At the PBEsol level, the point defect Sc_Au^{×} in YScAuAg (#216) (32-atom simulation cell) shows a density of states within about 0.4 eV of the Fermi level of 1.015 states/eV per atom.
According to MEAM (force field), Co3NiAl3 (#160) (remark: doubtful: it relaxed to a cell whose proportions differ from the given one's by over 8%) has a lowest optical phonon at the zone centre (negative if imaginary) of 81.74 cm⁻¹.
At the HSE06 level, the point defect Cl_Se (site 2 of 2) in Cd4Se3Te (#115) (1 out of 12) shows a computed widest gap near the Fermi level of 1.123 eV and a computed gap between filled and empty levels of 0.000 eV.
At the PBEsol+D3(BJ) level, BaSe2S (#113) shows an electron effective mass of 0.44 electron masses.
At the HSE06 level, Zn4STe3 (#215) shows a density of 5.294 g/cm³, a mean distance to the nearest neighbour of 2.502 Å, a lattice constant a of 5.964 Å and a mean distance from Zn to its 4 nearest neighbours of 2.586 Å.
According to r2SCAN, CaLa2RhS2O4 (P-1) has a density of states within about 0.4 eV of the Fermi level of 0.223 states/eV per atom, a spin polarisation near the Fermi level of -66.92 % and a largest spin moment on one atom of 0.576 μB.
According to PBEsol, Mg2CdZnS4 (#156) has a lattice constant a of 3.968 Å and a lattice constant c of 26.06 Å.
At the HSE06 level, CoRuCu16 (#12) shows a computed band gap of 0.00 eV.
According to HSE12, the (001) surface plane of LiInSi2O6 pyroxene (thickness t = 5.1 Å) has a computed band gap of 3.48 eV.
According to SCAN, the point defect V_As^{×} (site 2 of 7) in In3Al5PAs7 (#6) (32-atom cell, μi = μi(pure element)) (remark: doubtful: it includes the strain energy of another functional's geometry) has a formation energy of 3.53 eV.
According to r2SCAN+D4, a sheet of Ga4Se3S (#26) (2-layer stack) has a computed smallest direct gap of 2.100 eV.
At the HSE12s level, the (110) surface plane of defect wurtzite HC2N3 (thickness t = 7.7 Å) shows a computed band gap of 4.63 eV.
At the GAM level, the (010) surface plane of Li3Tl2Br5 (#12) (thickness t = 4.2 Å) (remark: doubtful: it includes the strain energy of another functional's geometry) shows a surface energy of 0.15 J/m².
According to HSE06, B3AlNAsP2 (#6) has a computed band gap of 0.79 eV.
According to r2SCAN+SOC, the (10-10) surface plane of La3CSb (#194) (thickness t = 12.1 Å) has a surface energy of 0.58 J/m².
At the HSE06 level, the (010) surface plane of ZnGePAs (#9) (thickness t = 15.7 Å) shows a computed smallest direct gap of 1.727 eV.
According to LDA, the (11-20) surface plane of CdZn3Se2Te2 (#156) (thickness t = 8.4 Å) (remark: doubtful: it includes the strain energy of another functional's geometry) has a surface energy of 0.28 J/m².
According to PBE0, the point defect O_F in RbScHgF6 (#149) (x_O = 16.7%) has a computed widest gap near the Fermi level of 4.097 eV, a computed gap between filled and empty levels of 4.097 eV, a net spin moment of the cell of 1 μB and a largest spin moment on one atom of 0.779 μB.
At the r2SCAN level, the (10-10) surface plane of SrAgCu2Sb2 (#164) (thickness t = 11.4 Å) shows a work function of 4.50 eV.
At the PBEsol+SOC level, the point defect P_O in fluorite plutonium dioxide (x_P = 12.5%) shows a net spin moment of the cell of 13.73 μB, a largest spin moment on one atom of 3.685 μB and a largest orbital moment on one atom, in size of 2.394 μB.
At the optB88-vdW level, the point defect Hg_Au (5-fold site) in Sr2Au3Zn4Al (#21) (1 out of 9) shows a density of states within about 0.4 eV of the Fermi level of 0.446 states/eV per atom.
At the r2SCAN level, K2SiAsP (#46) shows a formation energy of -0.60 eV per atom.
According to r2SCAN, the (101) surface plane of ScTe4 (#124) (thickness t = 9.7 Å) has an ionization energy of 5.21 eV.
At the HSE06+D3(BJ) level, a sheet of Pt3TeSe5 (#146) (2-layer stack) shows a computed band gap of 0.82 eV.